First-principles data

[r2SCAN+rVV10] IrBe4Al(110) slab (F-43m) (remark: a learned potential puts a cut that couldn't be used 0.39 J/m² lower): semilocal electron affinity = 4.02 eV, semilocal ionisation energy = 4.88 eV
[the study of a defect (r2SCAN+rVV10, against HSE06's band edges)] Cd2TeSe (P-4m2), As-on-Te substitution: defect's formation energy in mid-gap, under the growth that favours it = 0.66 eV
[r2SCAN] Gd2PdAl3 (P63/mmc): energy of formation = -0.7 eV per atom
[DD-r2SCANH with spin-orbit coupling] Cu2Al2TeSe3 (C2): calculated band gap = 2.2 eV
[r2SCAN+rVV10] LiGe2N3 (Cmc21): bulk modulus = 138 GPa
[HSE06] GeTa2O6 (Pnma): calculated least direct gap = 3.45 eV
[r2SCAN] Sr2NiRh2 (Cmce): spin polarisation of the current, negative for the minority spin = 0.00 %, lowest plasma frequency of any direction = 0.36 eV, highest plasma frequency of any direction = 4.60 eV, resistivity times mean free path = 23.6 10⁻¹⁶ Ω m², resistivity times mean free path, along the best axis = 13.4 10⁻¹⁶ Ω m², root-mean-square Fermi velocity = 4.20 10⁵ m/s
[r2SCAN+rVV10] Ba2MnSe3 (Pnma): largest atomic moment = 4.20 μB, magnetisation = 0.00 T, lead of parallel spins over the best other order = -39 meV per magnetic atom
[r2SCAN+rVV10] Sc2CoAgSn2 (P21/m): density = 6.97 g/cm³, energy above competing phases = 31 meV/atom, cohesive energy = 4.40 eV/atom, states at Fermi level = 0.41 per eV per atom
[r2SCAN] Zr16CoSi7 (I422): energy of formation = -0.7 eV per atom
[r2SCAN+rVV10] YZr2Ga(111) slab (P4/mmm): surface energy = 1.6 J/m²
[HSE06] Cu7PS6 (P213): calculated band gap = 2.1 eV
[r2SCAN] CuGePSe (Pmm2), non-spin-polarized: volume = 20 Å³ per atom
[r2SCAN+rVV10] CdZn3Te4 (R3m), neutral Te vacancy: change of the net moment by a vacancy = 0.00 μB
[r2SCAN+rVV10] K2NbF6 (P-3m1): volume = 15 Å³ per atom
[r2SCAN+rVV10] alpha-CuGaO2: net moment = 0.0 μB per atom
[r2SCAN+rVV10] Ta7S12 (C2/m): exfoliation energy = 27.1 meV/Å²
[r2SCAN+U+rVV10] CuCrO4 (Cmcm): volume = 12 Å³ per atom
[r2SCAN] Li3Cu13(100) slab (Amm2) (remark: on the first side of (100), O next to Cu and Li, H to Cu): barrier to splitting adsorbed H2O in r2SCAN = 0.60 eV, energy of H2O's fragments side by side in r2SCAN = -1.38 eV, transition-state energy for splitting H2O in r2SCAN = -0.115 eV
[HSEsol] Ba2S3 (I41md): net moment = 0.0 μB per atom
[r2SCAN+rVV10] Ca2Bi2Se5 (Pnma): density = 6.04 g/cm³, energy above competing phases = 74 meV/atom, cohesive energy = 3.77 eV/atom
[r2SCAN] CaMn2F6(2-1-12) slab (P-31m): surface energy = 0.6 J/m²
[r2SCAN] Cs8Cd8In7TiF48 (P-1): density = 4.80 g/cm³, energy above competing phases = 17 meV/atom, cohesive energy = 3.92 eV/atom
[HSE06] Ca2CrWO6 (P21/c): calculated least direct gap = 1.04 eV, density = 6.06 g/cm³, energy above competing phases = 59 meV/atom
[r2SCAN] La4Ti5Si4O22 (C2/m), neutral O vacancy, O-rich: defect formation energy = 5.6 eV
[a learned potential, Reuss's bound at 300 K, on a structure that the potential relaxed and DFT didn't] Ni3B (Pnma): Reuss bulk modulus at 300 K by a learned potential = 219.6 GPa
[r2SCAN] Sr2BeN2 (I4/mmm), neutral N vacancy, N-rich: defect formation energy = 3.1 eV
[PBEsol] La3Ni2Si2N3 (I4/mmm): density = 6.75 g/cm³, energy above competing phases = -5 meV/atom, states at Fermi level = 0.41 per eV per atom
[r2SCAN] CaTiO3 (P63/mmc): energy of formation = -3.3 eV per atom [expt.: CaTiO3 (Pnma): formation enthalpy -397.4 kcal/mol]
[r2SCAN+rVV10] BaSm2S4 (Pnma): shear modulus = 31 GPa, Young's modulus = 78 GPa
[r2SCAN] TiGeSi (C2/c): shear modulus = 106 GPa, Young's modulus = 251 GPa
[r2SCANh] KLa12Ag3Ge4S28 (P3): volume = 23 Å³ per atom